Computed values

The (Li_Ga–P_N) defect complex in α-gallium mononitride (charge -1, spin 1/2, about C3v symmetry, nucleus: Ga with 4 N at 1.89 to 1.97 Å, 3.62 Å from the atom with the most spin, mean of 6 alike) was studied in DD-PBE0 on HSE06 geometries, where its ⁶⁹Ga nuclear quadrupole coupling eQV_zz/h equals -19.9 MHz and its atomic spin population (Voronoi partitioning) equals -0.001 electrons.
The (Ge_Ga–Zn_Ga) defect complex in monoclinic gallium sesquioxide (charge +1, spin 1/2, on the Ga site with 4 O at a mean 1.84 Å and the Ga site with 4 O at a mean 1.84 Å, about C1 symmetry, nucleus: Ga with 4 O at 1.82 to 1.87 Å, 3.23 Å from the atom with the most spin) was studied in r²SCAN on HSE06 geometries (remark: the sign means little, as η is near 1), where its ⁶⁹Ga nuclear quadrupole coupling eQV_zz/h equals 18.7 MHz.